* Al2CO (space group P-4m2): r²SCAN volume 11 Å3/atom
* MoPt2-type Pt₂W, -2.25% uniaxial strain along [100], other dimensions held: PET-OMAD-S (machine-learned potential) (remark: without LO-TO splitting) highest phonon wavenumber at q = 0 (without LO–TO splitting) 191 cm⁻¹